| crystal | symmetry | case | method | remark | result |
|---|---|---|---|---|---|
| tantalum(V) nitride (Ta3N5) | Cmcm, #63 | Ta-site Ru, site 8f (6 N, ⟨d⟩ = 2.09 Å), Δμ(Ru) = 0 eV, Δμ(Ta) = -1.68 eV | r2SCAN with HSE06 band edges | not checked against measurements | defect formation energy at the valence band maximum (q = -3) 9.48 eV; ΔH_f (E_F = E_VBM + E_g/2) 4.35 eV |
| one K atom on free-standing monolayer InSe with one Se vacancy in the upper face | - | where it lands from above, in a periodic sheet of 63 atoms | HSE06+rVV10 on r2SCAN+rVV10 geometries | - | highest occupied eigenvalue aligned to the electrostatic vacuum potential on the atom's side -4.18 eV; LUMO energy relative to the vacuum level on the atom's side -3.50 eV |
| monoclinic gallium oxide | - | O-site C, O sublattice position coordinated by 3 Ga atoms, mean separation 1.87 Å, total spin magnetization 1 μB (charge state +5), 0 μB (charge state +4) | HSE06 hybrid DFT | it has rearranged away from the named sites; the same atoms are lower as another defect; an unsure charge correction | configuration-coordinate difference ΔQ between the q = +5 and q = +4 equilibrium geometries 10.29 amu^½ Å; largest atom displacement on changing charge state, +5/+4 1.09 angstrom |
| heavily Ga-doped ZnO (P6₃mc) at a doping level of 8.8×10²⁰ cm⁻³ (2.08% of Zn replaced) | - | neutral dopants arranged periodically, fixed undoped r2SCAN cell, without spin-orbit interaction | TASK on r2SCAN geometries | the same calculation in HSE06 missed its lab check | computed band gap change of the undoped host at the same electron concentration in a jellium background -0.045 eV; optical gap widening in a charged cell of the undoped host with as many extra electrons and a uniform positive background 1.059 eV; m*_opt (undoped host + jellium, same electron concentration) 0.431 mₑ; bare plasma energy of the jellium-doped host at the same electron density 1.68 eV |
| 4H-SiC | P63mc | Te migration by the vacancy mechanism, path: the lowest for long-range travel within one plane, on Si's site, paired with a vacancy of Si, charge +1 | r2SCAN meta-GGA | a rival form or path lies close; the supercell may bias an open shell's anisotropy; not checked against measurements | rate of change of the diffusion barrier with equibiaxial tensile strain in the (001) plane -319 meV/%; smallest signed change in migration barrier per unit tensile strain over all orientations, uniaxial stress along [100] -204 meV/%; max. dE_m/dε over orientations (uniaxial stress ∥ [100], tensile ε > 0) 5 meV/% |
| two-atom system of uncharged Nb and Ru in free space | - | lowest electronic state found, positive when Ru carries the partial positive charge | scalar-relativistic r2SCAN | - | electric dipole moment μ(r = 0.3 Å) 0.31 D; electric dipole moment μ(r = 0.35 Å) 2.00 D; electric dipole moment μ(r = 0.4 Å) 0.52 D; electric dipole moment μ(r = 0.45 Å) -0.28 D; electric dipole moment μ(r = 0.5 Å) -1.84 D; electric dipole moment μ(r = 0.6 Å) -2.88 D |
| (CO)_S in free-standing monolayer 2H-MoS2 | - | - | r2SCAN+rVV10 + SOC | such values missed their lab check | E(0/+1) - E_VBM -0.25 eV; E_CBM - E(0/+1) 1.98 eV; (+1/0) charge transition level relative to the vacuum level -6.38 eV; E(-1/0) - E_VBM 1.16 eV; E_CBM - E(-1/0) 0.57 eV; (0/-1) charge transition level relative to the vacuum level -4.97 eV |
| gaseous Mo(CO)5(PMe3) | - | name: pentacarbonyl(trimethylphosphine)molybdenum | binary-encounter-Bethe (BEB) theory on Hartree-Fock orbitals with an ωB97M-V threshold | not checked against measurements; Hartree-Fock's electronic state may differ from DFT's | maximum total EI cross section 29.8 Å²; electron energy at the ionization cross section maximum 82 eV |